## amorphous HfO2 with 6.7 OH per 100 Å² of surface, reaction Si2H6 → SiH2(SiH3)* + H*, in-plane cell area 1.19 nm², pressure of the gas 10 Pa
transition-state theory on HSE06-D3(BJ)//r2SCAN+rVV10 results
remark: r2SCAN+rVV10 missed its lab check on sticking probabilities; a lower path may exist; one patch of a glass that a learned potential made; other bonds change too; the product can fall back, so it assumes a further step that takes 1 s; the saddle may be that of another motion; with estimated vibrations
log10 of the net rate per site in s⁻¹ at 150 °C, ignoring competing reactions: -10.7
log10 of the net rate per site in s⁻¹ at 250 °C, ignoring competing reactions: -11.3
log10 of the net rate per site in s⁻¹ at 350 °C, ignoring competing reactions: -11.6
log10 of the net rate per site in s⁻¹ at 450 °C, ignoring competing reactions: -11.9

## O-precovered Ru(0001) (θ = 0.25 ML, hcp hollows, 2×2 structure), reaction Ru(EtCp)2 → C14H17Ru* + H* (by C-H scission, on the surface's metal atoms; Ru(EtCp)2 = bis(ethylcyclopentadienyl)ruthenium) at a full inhibitor layer of butanethiol (bound by BuSH → C4H9S* + ½ H2; 5.7 per nm²), less one molecule per cell,, in-plane cell area 1.76 nm², pressure of the gas 10 Pa
transition-state theory on r2SCAN+rVV10 results
remark: not checked against measurements; an unconfirmed saddle; assumes that the H is carried off; the reference layer relaxed to a lower form; with estimated vibrations
log10 of the net rate per site in s⁻¹ at 150 °C, ignoring competing reactions: -11.4
log10 of the net rate per site in s⁻¹ at 250 °C, ignoring competing reactions: -9.4
log10 of the net rate per site in s⁻¹ at 350 °C, ignoring competing reactions: -8.0